Simulation summary

When Sn_Rh in Rh in Fm3̄m, no. 225 is calculated with RPBE + defect scattering theory, the specific residual resistivity (dilute limit) is 3.35 μΩ cm per at.%.
We ran PBEsol + defect scattering theory on Ir_Co in CoSi₂ in Fm3̄m, no. 225 (remark: not checked against measurements) and found that its specific residual resistivity (dilute limit) is 2.79 μΩ cm per at.%.
When Ti_Ru in AlRu in Pm3̄m, no. 221 is calculated with r2SCAN + defect scattering theory (remark: not checked against measurements; may not be converged with the cell's size), the specific residual resistivity (dilute limit) is 7.31 μΩ cm per at.%.
We ran PBEsol + defect scattering theory on Co_Ni in AlNi in Pm3̄m, no. 221 (remark: not checked against measurements; it's magnetic in only some functionals) and found that its specific residual resistivity (dilute limit) is 1.58 μΩ cm per at.%.
When V_Al in AlCu₃ in Pmmn, no. 59 (with the a axis shorter than b) is calculated with r2SCAN + defect scattering theory (remark: not checked against measurements), the direction-averaged residual resistivity per atomic percent in the dilute limit is 6.87 μΩ cm per at.%, the a-axis residual resistivity per atomic percent in the dilute limit is 5.02 μΩ cm per at.%, the specific residual resistivity along the b axis (dilute limit) is 7.87 μΩ cm per at.% and the specific residual resistivity along the c axis (dilute limit) is 7.72 μΩ cm per at.%.
We ran r2SCAN + defect scattering theory on off-center O on Si's site in NiSi2 in Fm-3m (remark: not checked against measurements; the real crystal may never be dilute in its defects) and found that its specific residual resistivity (dilute limit) is 28.6 μΩ cm per at.%.
We ran RPBE + defect scattering theory on Co_Nb in NbAl₃ in I4/mmm, no. 139 (D022 structure) (remark: not checked against measurements; only the initial slope, as a whole at.% may add far less) and found that its direction-averaged residual resistivity per atomic percent in the dilute limit is 134 μΩ cm per at.%.
When Ge_Si in MoSi₂ in I4/mmm, no. 139 is calculated with LAK + defect scattering theory (remark: not checked against measurements; only the initial slope, as a whole at.% may add far less), the direction-averaged residual resistivity per atomic percent in the dilute limit is 0.146 μΩ cm per at.%.